First-principles data

r2SCAN+rVV10 gives a free-standing (111) film of 6 cation layers cut from monoclinic (P21/c) Hf0.5Zr0.5O2 (Hf and Zr in alternate planes, bare, doped with 2 Gd for Hf and 1 O vacancy per 49 Å² cell, dopants in the middle layers) (remark: not checked against measurements) an ECN_av(Gd) of 6.3, a mean Gd–ligand bond length of 2.290 angstrom, an avg. Gd partial charge (Bader) of 2.11 e, a minimum Gd–Gd separation of 3.61 angstrom, a d_min(Gd–V_O) of 1.93 angstrom and an average change in the vectors between bonded atoms far from any dopant of 0.06 angstrom.